Simulation summary

| Crystal | Symmetry | System | Theory | Remark | Result |
|---|---|---|---|---|---|
| 4H-CSi | P6₃mc | Si-site Be neighboring Si-site Ga, minimum-energy configuration at every charge state | HSEsol | the spin is unsure; not checked against measurements | defect relaxation volume for q = 0 3.1 Å3; strain derivative of the formation energy in charge state 0 under tensile biaxial strain in the (001) plane 16 meV/%; strain sensitivity of the defect formation energy under [100] uniaxial tensile stress, signed minimum over orientations (q = 0) -35 meV/%; highest slope of formation energy vs. tensile strain among defect orientations, uniaxial stress along [100], charge 0 81 meV/% |
| monoclinic HfO₂ | - | Hf-site Nb neighboring Hf-site Sc, minimum-energy configuration at every charge state | DD-r²SCAN | not checked against measurements | charge-state +1 relaxation volume, Fermi level pinned to the valence band edge -2.8 Å3; relaxation volume in charge state +1 with the Fermi level at the conduction band minimum -1.6 Å3 |
| cubic AsGa | - | As-site C neighboring interstitial Li, minimum-energy configuration at every charge state | r2SCAN meta-GGA | - | defect relaxation volume for q = 0 -19.1 Å3; strain derivative of the formation energy in charge state 0 under tensile biaxial strain in the (001) plane 99 meV/%; strain sensitivity of the defect formation energy under [110] uniaxial tensile stress, signed minimum over orientations (q = 0) 46 meV/%; highest slope of formation energy vs. tensile strain among defect orientations, uniaxial stress along [110], charge 0 51 meV/% |
| alpha-Al₂O₃ | R-3c | O-site C neighboring Al-site Ga, minimum-energy configuration at every charge state | DD-r²SCAN | not checked against measurements | defect relaxation volume for q = 0 8.1 Å3 |
| bixbyite In₂O₃ | - | O-site N neighboring In-site Sn, minimum-energy configuration at every charge state | HSE06 hybrid DFT | not checked against measurements | charge-state +1 relaxation volume, Fermi level pinned to the valence band edge 0.3 Å3; relaxation volume in charge state +1 with the Fermi level at the conduction band minimum 6.3 Å3 |
| rutile SnO2 | P42/mnm | Ta on Sn's site, in its lowest form at each charge | r2SCAN meta-GGA | not checked against measurements | charge-state +1 relaxation volume, Fermi level pinned to the valence band edge -2.5 Å3; relaxation volume in charge state +1 with the Fermi level at the conduction band minimum 6.1 Å3; strain derivative of the defect formation energy, dE_f/dε, for biaxial tension in the (001) plane, q = +1, EF at the VBM 32 meV/%; strain coefficient of the formation energy for uniaxial stress along [100], tension positive, charge state q = +1, EF = VBM 6 meV/% |
| wurtzite AlN | P63mc | Be on Al's site next to C on N's site, in its lowest form at each charge | r2SCAN meta-GGA | not checked against measurements | charge-state -1 relaxation volume, Fermi level pinned to the valence band edge 0.5 Å3; relaxation volume in charge state -1 with the Fermi level at the conduction band minimum -6.2 Å3; strain derivative of the defect formation energy, dE_f/dε, for biaxial tension in the (001) plane, q = -1, EF at the VBM -134 meV/%; strain coefficient of the formation energy for uniaxial stress along [100], tension positive, charge state q = -1, EF = VBM -48 meV/% |